DFT results

According to r2SCAN, Cs2H4Ni(100) (space group I4/mmm) (15.2 Å thick film) has a CBM depth below vacuum of 1.67 eV.